{"formula": "La3In4Ge", "sg": "I4/mcm", "case": "Sn substituting for In, 1 in 16", "xc": "r²SCAN+SOC", "remark": "doubtful: the cells may differ in a second way, such as a distortion that only some of them made, so their differences needn't come from the stated change", "DOS near EF (about ±0.4 eV) [states/eV per atom]": 0.594}